DFT results

RbAuSe (#63) by TASK => calculated energy gap 3.17 eV